Calculated properties

GGA-PBEsol gives trigonal PbCdPd4La2(10-10) surface (P-3m1, trigonal) (12.1 Å film) a density of states within about 0.2 eV of the Fermi level of 0.599 states/eV per atom.
r²SCAN predicts that the (101) surface of TiV4Si3 (I4/mcm) (6.3 Å film) has a density of states within about 0.2 eV of the Fermi level of 0.857 states/eV per atom.
GGA-PBE predicts that hexagonal GaTi2(11-20) surface (P6_3/mmc, hexagonal) (9.0 Å film) has a density of states within about 0.2 eV of the Fermi level of 1.365 states/eV per atom.
GGA-PBEsol predicts that a (001) slab of titanium disilicide (TiSi2) (about 8 Å thick, with Zr for the outermost Ti) has a density of states within about 0.2 eV of the Fermi level of 0.571 states/eV per atom.